Simulation summary

Ti-substituted Pca2₁ HfO2, 12.5% of cation sites ((111) layer strained biaxially by -2%, random alloy modelled by a single Hf28Ti4O64 SQS, no domain walls, long axis as 1 and polarization direction as 3, fluorite taken as the nonpolar reference) was studied in r²SCAN+rVV10 (remark: not checked against measurements), where its stiffness coefficient C44 equals 96 GPa, its stiffness coefficient C55 equals 105 GPa and its stiffness coefficient C66 equals 147 GPa.